With r2SCAN+rVV10, we obtain for Lu-doped wurtzite GaN with Lu on 33.3% of cation sites ((0001) monodomain film, in-plane biaxial strain -2%, a single quasi-random Ga32Lu16N48 configuration) (remark: this method missed its lab check) a piezoelectric charge constant d33,f of a clamped film, perpendicular to the film plane of 4.38 pm/V.

Calculations on Pca2₁ Hf0.5Zr0.5O2 with 6.25% Ti on the cation sites ((111) thin film under +1% epitaxial strain, equal biaxial, one Hf15Zr15Ti2O64 SQS supercell, single-domain, Cartesian 1 along the longest lattice vector of the polar cell, 3 along +P with fluorite as the zero of polarization) with r2SCAN meta-GGA (remark: not checked against measurements) yield a piezoelectric charge constant d33,f of a clamped film, perpendicular to the film plane of -2.53 pm/V.

With DFT (PBEsol), we obtain for Mg/Zr co-substituted wurtzite AlN with cation-site fractions of 8.33% Mg and 8.33% Zr ((0001) monodomain film, in-plane biaxial strain +1%, a single quasi-random Al40Mg4Zr4N48 configuration) (remark: the same calculation in r2SCAN+rVV10 missed its lab check) a piezoelectric charge constant d33,f of a clamped film, perpendicular to the film plane of 9.16 pm/V.

With DFT (PBEsol), we obtain for polar o-ZrO2 with 3.12% of the cations replaced by Sr and 1.56% of the O sites left vacant as compensation ((111) thin film under -3% epitaxial strain, equal biaxial, one Zr31SrO63 SQS supercell, single-domain, Cartesian 1 along the longest lattice vector of the polar cell, 3 along +P with fluorite as the zero of polarization) (remark: not checked against measurements) a piezoelectric charge constant d33,f of a clamped film, perpendicular to the film plane of -6.79 pm/V.

Calculations on polar o-Hf0.5Zr0.5O2 with 3.12% of the cations replaced by Sr and 1.56% of the O sites left vacant as compensation ((001) thin film under -2% epitaxial strain, equal biaxial, one Zr16Hf15SrO63 SQS supercell, single-domain, Cartesian 1 along the longest lattice vector of the polar cell, 3 along +P with fluorite as the zero of polarization) with DFT-LDA (remark: not checked against measurements) yield a piezoelectric charge constant d33,f of a clamped film, perpendicular to the film plane of -2.90 pm/V.

Calculations on wurtzite GaN with Ca on 16.7% of the cation sites and Si on 16.7% of the cation sites ((0001) film at -2% biaxial strain, one quasi-random Ga32Ca8Si8N48 cell, single domain) with DFT (PBEsol) (remark: the same calculation in r2SCAN+rVV10 missed its lab check; functionals disagree widely) yield a piezoelectric charge constant d33,f of a clamped film, perpendicular to the film plane of 1.30 pm/V.

With r2SCAN+rVV10, we obtain for Pca2₁ ZrO2 with 12.5% Ti on the cation sites ((001) thin film under +2% epitaxial strain, equal biaxial, one Zr28Ti4O64 SQS supercell, single-domain, Cartesian 1 along the longest lattice vector of the polar cell, 3 along +P with fluorite as the zero of polarization) (remark: not checked against measurements; the polar phase is strongly distorted) a piezoelectric charge constant d33,f of a clamped film, perpendicular to the film plane of -11.31 pm/V.

Calculations on Hf0.5Zr0.5O2 (polar orthorhombic, No. 29) doped with La and P on 6.25% and 6.25% of the cation sites respectively (stress-free, one Hf14Zr14La2P2O64 SQS, monodomain, 1 = long axis, 3 = polarization direction with fluorite as the nonpolar reference) with DFT (PBEsol) (remark: not checked against measurements; the polar phase is strongly distorted; a more distorted form of the stress-free polar phase is lower; functionals disagree widely) yield a d33,f (clamped film, along c) of -6.38 pm/V.

Calculations on wurtzite AlN with La on 8.33% of the cation sites ((0001) film at +1% biaxial strain, one quasi-random Al44La4N48 cell, single domain) with r2SCAN meta-GGA (remark: the same calculation in r2SCAN+rVV10 missed its lab check) yield a piezoelectric charge constant d33,f of a clamped film, perpendicular to the film plane of 5.22 pm/V.

Calculations on polar orthorhombic (Pca21) ZrO2 with Ce on 6.25% of the cation sites ((111) film at +3% biaxial strain, one quasi-random Zr30Ce2O64 cell, single domain, axis 1 the long one and 3 along the polarization as counted from fluorite) with DFT-LDA (remark: not checked against measurements) yield a piezoelectric charge constant d33,f of a clamped film, perpendicular to the film plane of 2.93 pm/V.

Calculations on Pca2₁ Hf0.5Zr0.5O2 with 6.25% Ce on the cation sites ((111) thin film under +2% epitaxial strain, equal biaxial, one Hf15Zr15Ce2O64 SQS supercell, single-domain, Cartesian 1 along the longest lattice vector of the polar cell, 3 along +P with fluorite as the zero of polarization) with r2SCAN+rVV10 (remark: not checked against measurements) yield a piezoelectric charge constant d33,f of a clamped film, perpendicular to the film plane of -1.71 pm/V.

Calculations on Mg-doped wurtzite ZnO with Mg on 66.7% of cation sites ((0001) monodomain film, in-plane biaxial strain -2%, a single quasi-random Mg32Zn16O48 configuration) with r2SCAN+rVV10 (remark: this method missed its lab check) yield a piezoelectric charge constant d33,f of a clamped film, perpendicular to the film plane of 5.96 pm/V.

With r2SCAN meta-GGA, we obtain for Ca/Ti co-substituted wurtzite GaN with cation-site fractions of 8.33% Ca and 8.33% Ti ((0001) monodomain film, in-plane biaxial strain +2%, a single quasi-random Ga40Ca4Ti4N48 configuration) (remark: the same calculation in r2SCAN+rVV10 missed its lab check) a piezoelectric charge constant d33,f of a clamped film, perpendicular to the film plane of 5.14 pm/V.

Calculations on Hf0.5Zr0.5O2 in space group Pca2₁ (No. 29) ((001) thin film under -3% epitaxial strain, equal biaxial, one Hf16Zr16O64 SQS supercell, single-domain, Cartesian 1 along the longest lattice vector of the polar cell, 3 along +P with fluorite as the zero of polarization) with r2SCAN+rVV10 (remark: not checked against measurements; functionals disagree widely) yield a piezoelectric charge constant d33,f of a clamped film, perpendicular to the film plane of -1.26 pm/V.

With r2SCAN meta-GGA, we obtain for Ca/Ti co-substituted wurtzite AlN with cation-site fractions of 16.7% Ca and 16.7% Ti ((0001) monodomain film, in-plane biaxial strain -1%, a single quasi-random Al32Ca8Ti8N48 configuration) (remark: the same calculation in r2SCAN+rVV10 missed its lab check) a piezoelectric charge constant d33,f of a clamped film, perpendicular to the film plane of 4.58 pm/V.

With DFT (PBEsol), we obtain for polar o-Hf0.5Zr0.5O2 with 6.25% of the cations replaced by Ca and 3.12% of the O sites left vacant as compensation ((111) thin film under -2% epitaxial strain, equal biaxial, one Hf15Zr15Ca2O62 SQS supercell, single-domain, Cartesian 1 along the longest lattice vector of the polar cell, 3 along +P with fluorite as the zero of polarization) (remark: not checked against measurements) a piezoelectric charge constant d33,f of a clamped film, perpendicular to the film plane of -4.98 pm/V.

Calculations on polar orthorhombic (Pca21) ZrO2 with Ce on 12.5% of the cation sites ((111) film at 0% biaxial strain, one quasi-random Zr28Ce4O64 cell, single domain, axis 1 the long one and 3 along the polarization as counted from fluorite) with DFT-LDA (remark: not checked against measurements) yield a piezoelectric charge constant d33,f of a clamped film, perpendicular to the film plane of -1.75 pm/V.

With r2SCAN meta-GGA, we obtain for wurtzite ZnO ((0001) film at -3% biaxial strain, single domain) (remark: not checked against measurements; may be wrong, to judge by measurements) a piezoelectric charge constant d33,f of a clamped film, perpendicular to the film plane of 3.31 pm/V.

Calculations on ZrO2 in space group Pca2₁ (No. 29) (biaxially strained (+1%) (111) film, monodomain state, direction 1 the long axis and direction 3 the polar axis, with P measured from fluorite) with r2SCAN+rVV10 (remark: not checked against measurements) yield a piezoelectric charge constant d33,f of a clamped film, perpendicular to the film plane of -1.84 pm/V.

Calculations on polar o-Hf0.25Zr0.75O2 with 12.5% of the cations replaced by Gd and 3.12% of the O sites left vacant as compensation (stress-free, one Zr21Hf7Gd4O62 SQS, monodomain, 1 = long axis, 3 = polarization direction with fluorite as the nonpolar reference) with r2SCAN+rVV10 (remark: not checked against measurements; the polar phase is strongly distorted; a more distorted form of the stress-free polar phase is lower; linear only in small strains; functionals disagree widely) yield a d33,f (clamped film, along c) of -3.51 pm/V.

With r2SCAN+rVV10, we obtain for B-doped wurtzite GaN with B on 16.7% of cation sites ((0001) monodomain film, in-plane biaxial strain -2%, a single quasi-random Ga40B8N48 configuration) (remark: this method missed its lab check) a piezoelectric charge constant d33,f of a clamped film, perpendicular to the film plane of -0.29 pm/V.

Calculations on wurtzite GaN with Gd on 33.3% of the cation sites ((0001) film at -3% biaxial strain, one quasi-random Ga32Gd16N48 cell, single domain) with r2SCAN+rVV10 (remark: this method missed its lab check) yield a piezoelectric charge constant d33,f of a clamped film, perpendicular to the film plane of 2.52 pm/V.

With DFT-LDA, we obtain for polar orthorhombic (Pca21) Hf0.5Zr0.5O2 with Ge on 6.25% of the cation sites (stress-free, one quasi-random Hf15Zr15Ge2O64 cell, single domain, axis 1 the long one and 3 along the polarization as counted from fluorite) (remark: not checked against measurements) a d33,f (clamped film, along c) of -4.48 pm/V.

Calculations on Zn/Si co-substituted wurtzite AlN with cation-site fractions of 16.7% Zn and 16.7% Si ((0001) monodomain film, in-plane biaxial strain -3%, a single quasi-random Al32Zn8Si8N48 configuration) with DFT (PBEsol) (remark: the same calculation in r2SCAN+rVV10 missed its lab check) yield a piezoelectric charge constant d33,f of a clamped film, perpendicular to the film plane of 1.83 pm/V.

Calculations on polar o-ZrO2 with 12.5% of the cations replaced by Gd and 3.12% of the O sites left vacant as compensation ((111) thin film under +2% epitaxial strain, equal biaxial, one Zr28Gd4O62 SQS supercell, single-domain, Cartesian 1 along the longest lattice vector of the polar cell, 3 along +P with fluorite as the zero of polarization) with DFT (PBEsol) (remark: not checked against measurements; the polar phase is strongly distorted; a more distorted form of the stress-free polar phase is lower; functionals disagree widely) yield a piezoelectric charge constant d33,f of a clamped film, perpendicular to the film plane of 6.29 pm/V.

Calculations on B-doped wurtzite GaN with B on 4.17% of cation sites ((0001) monodomain film, in-plane biaxial strain +3%, a single quasi-random Ga46B2N48 configuration) with DFT (PBEsol) (remark: the same calculation in r2SCAN+rVV10 missed its lab check) yield a piezoelectric charge constant d33,f of a clamped film, perpendicular to the film plane of 3.26 pm/V.

With r2SCAN+rVV10, we obtain for polar o-ZrO2 with 6.25% of the cations replaced by La and 1.56% of the O sites left vacant as compensation ((111) thin film under -2% epitaxial strain, equal biaxial, one Zr30La2O63 SQS supercell, single-domain, Cartesian 1 along the longest lattice vector of the polar cell, 3 along +P with fluorite as the zero of polarization) (remark: not checked against measurements) a piezoelectric charge constant d33,f of a clamped film, perpendicular to the film plane of -8.20 pm/V.

Calculations on polar orthorhombic (Pca21) HfO2 with Al on 6.25% of the cation sites and compensating vacancies on 1.56% of the O sites ((001) film at +1% biaxial strain, one quasi-random Hf30Al2O63 cell, single domain, axis 1 the long one and 3 along the polarization as counted from fluorite) with DFT-LDA (remark: not checked against measurements) yield a piezoelectric charge constant d33,f of a clamped film, perpendicular to the film plane of -5.28 pm/V.

With DFT-LDA, we obtain for polar o-Hf0.5Zr0.5O2 with 6.25% of the cations replaced by Mg and 3.12% of the O sites left vacant as compensation ((111) thin film under +2% epitaxial strain, equal biaxial, one Hf15Zr15Mg2O62 SQS supercell, single-domain, Cartesian 1 along the longest lattice vector of the polar cell, 3 along +P with fluorite as the zero of polarization) (remark: not checked against measurements) a piezoelectric charge constant d33,f of a clamped film, perpendicular to the film plane of 4.48 pm/V.

Calculations on polar orthorhombic ZrO2 (S.G. 29, Pca21), 1.56% O site vacancies, uncompensated (0% biaxially strained single-domain (111) film, Zr32O63 cell, axes 1 and 3 along the long axis and the fluorite-referenced polarization, respectively) with r2SCAN+rVV10 (remark: not checked against measurements) yield a piezoelectric charge constant d33,f of a clamped film, perpendicular to the film plane of -2.26 pm/V.

Calculations on La-doped wurtzite Al0.75Sc0.25N with La on 8.33% of cation sites ((0001) monodomain film, in-plane biaxial strain +2%, a single quasi-random Al32Sc12La4N48 configuration) with r2SCAN meta-GGA (remark: the same calculation in r2SCAN+rVV10 missed its lab check) yield a piezoelectric charge constant d33,f of a clamped film, perpendicular to the film plane of 13.38 pm/V.

With r2SCAN meta-GGA, we obtain for wurtzite AlN with Zn on 8.33% of the cation sites and Ti on 8.33% of the cation sites ((0001) film at 0% biaxial strain, one quasi-random Al40Zn4Ti4N48 cell, single domain) (remark: the same calculation in r2SCAN+rVV10 missed its lab check) a piezoelectric charge constant d33,f of a clamped film, perpendicular to the film plane of 5.06 pm/V.